As at film void site 3 (neighbors Ti ×2, Si ×6) in a-Ti0.50Si0.50/Si contact stack sample #6 by r2SCAN (VASP, unrelaxed) -> E_seg relative to the bulk 3.19 eV, change in electron Schottky barrier height -0.0391 eV
oxygen adsorbed on Au(111) strained by +2% by the mean of r2SCAN and BEEF-vdW -> O adatom adsorption energy (1/4 ML) -0.222 eV, adsorption-induced work-function shift ΔΦ at θ = 1/4 ML 0.65 eV, ΔE_swap of the top two layers with O adsorbed 0.00 eV per atom
Σ3 (110) twist boundary in molybdenum with interstitial carbon at position 1 by PET-MAD (a learned potential) -> segregation energy per defect -0.599 eV, boundary energy γ 0.197 J m-2, excess volume ΔV/A 0.217 Å
Se_Si at the a-Co0.50Si0.50/Si contact (sample 2, plane 2, site 4, neighbours: 1 Co, 4 Si) by a tunnelling model on r2SCAN (VASP, relaxed) -> log10(contact resistivity in ohm-cm²) -9.35
Si migration along O-Si⁴⁺-O at the Si(001)/SiO2 interface (model A, around site 16, Si-O-Si angles 140° and 162°) by HSE06 (CP2K, on relaxed structures) -> formation energy referenced to the atom in crystalline Si 2.72 eV, net energy change on hopping 1.14 eV
GeHCl insertion step at the H3Si–SiH3 bond by OrbMol (a learned potential, on PBE0 structures) -> energy of reaction -133.49 kJ/mol, triplet energy of the inserting species relative to its singlet 162.71 kJ/mol
silicon contacted by amorphous Ti0.50Si0.50 (sample 21) with B in place of Si at site 1 of plane 3 (4 neighboring Si atoms) by a tunnelling model on HSE06 with spin–orbit coupling -> log10(contact resistivity in ohm-cm²) -9.31
oxygen adsorbed on Fe(110) strained by +10.8% by the mean of r2SCAN and BEEF-vdW -> O adatom adsorption energy (1/4 ML) -3.60 eV, perpendicular O vibrational frequency at 1/4 ML 430 1/cm, ΔE_swap of the top two layers with O adsorbed 0.00 eV per atom
Be hop along O–Ge–O (Ge for Si⁴⁺, Si(110)/SiO2 interface, model B, ε = +1.9%, around site 8, θ(Si–O–Si) = 129°, 139°) by PET-MAD (a learned potential) -> net energy change on hopping 0.101 eV, hopping barrier 0.936 eV
As migration along Si³⁺-O-Si⁴⁺ at the Si(111)/SiO2 interface under -5.0% strain (model A, across site 25, Si-O-Si angle 142°) by PET-MAD (a learned potential) -> formation energy referenced to the atom in crystalline Si 3.69 eV, net energy change on hopping 0.148 eV
oxygen on Al(111) at +7% strain by PET-MAD (a learned potential) -> O adatom adsorption energy (1/4 ML) -5.38 eV, differential adsorption energy of oxygen on going from 1/4 to 1/2 monolayer -5.83 eV, adsorption energy of oxygen on increasing the coverage from 1/2 to 1 ML -6.42 eV, perpendicular O vibrational frequency at 1/4 ML 350 1/cm
Σ3(112) grain boundary in Mo with F at interstitial site 1 by PET-MAD (a learned potential) -> segregation energy per defect -1.90 eV, boundary energy γ -1.90 J m-2, excess volume ΔV/A 0.850 Å
2-fold supercell of the copper Σ3(111) grain boundary containing an open-site vacancy by r2SCAN (CP2K, on a learned potential's structure) -> GB resistance-area product (RA) 0.2309 fΩ m²
Σ3(111) grain boundary in molybdenum with oxygen segregated to interstitial site 3, in a 2-fold cell by r2SCAN meta-GGA -> segregation energy per defect -1.89 eV, excess volume ΔV/A 0.480 Å, GB resistance-area product (RA) 0.9359 fΩ m²
silicon contacted by amorphous Ti0.50Si0.50 (sample 8) with Ga in place of Si at site 3 of plane 5 (4 neighboring Si atoms) by PET-MAD (a learned potential, unrelaxed) -> E_seg relative to the bulk 0.0487 eV
Ne migration along the Si⁰–Si²⁺–O path at the Si(001)/SiO2 interface (model A, entry 12, Si–Si distance 2.33 Å, Si–O–Si angle 138°) by HSE06 (VASP, on relaxed structures) -> formation energy referenced to the atom in crystalline Si -2.72 eV, hopping barrier 0.188 eV